Computed values

When La2MgMnO6 (R-3) is calculated with r2SCAN+U, the 5d-projected electron count per La site in the occupied bands is 1.2, the normalized first moment of the occupied La 5d projected density of states about the VBM is -2.38 eV, the 4f-projected electron count per La site in the occupied bands is 0.2, the normalized first moment of the occupied La 4f projected density of states about the VBM is -1.51 eV, the 3d-projected electron count per Mn site in the occupied bands is 4.8 and the normalized first moment of the occupied Mn 3d projected density of states about the VBM is -3.54 eV. We ran DFT-r2SCAN on Sr₂CuAg₄Al₅ intermetallic (Amm2) and found that its E_form is -0.29 eV atom⁻¹. We ran r2SCAN+U+rVV10 on Ba₂FeCl₆ (barium iron chloride) (P2₁/c) and found that its shortest Fe–Cl bond length is 2.42 Å and its shortest Ba–Cl bond length is 3.08 Å. When Fr₂GeS₃ (C2/m) is calculated with r2SCAN+rVV10, the me* (14° from [101]) is 1.0 m_e, the me* (8° from [101̄]) is 2.7 m_e and the b-axis electron effective mass is 3.2 m_e. When Y2Nb2C3 (C2/m) is calculated with DFT-r2SCAN, the interband contribution to ε2 at 3 eV is 11 and the interband contribution to ε2 at 5 eV is 8.0. When FrK₂At₃ (P3̄m1) is calculated with r2SCAN+rVV10, the atomic volume is 51.4 A^3/atom. We ran DFT-r2SCAN on InPuOS₂ (P4/nmm) and found that its E_form is -1.95 eV atom⁻¹. When Ti₂CrPd intermetallic (P4/mmm) is calculated with DFT-r2SCAN (remark: metallic, and in good metals electrons carry most of the heat), the B/G is 2.36, the speed of longitudinal sound waves is 5.71 km/s, the transverse acoustic velocity is 2.97 km/s, the average acoustic velocity is 3.33 km/s, the θD is 404 K and the κph,min is 1.1 W/(m K).